Computed values

According to r²SCAN+rVV10, a single Ir atom adsorbed on Pt(100) (remark: functionals disagree on its spin) has a d_min(adatom–Pt) at the lowest-energy adsorption site of 2.52 Å, an adsorption height at the most stable site, measured from the clean surface's topmost atom of 1.52 Å, a q_Bader at the most stable adsorption site of 0.14 e and a Hirshfeld spin moment (absolute value) of the adsorbed atom at its global-minimum adsorption site of 1.50 μB.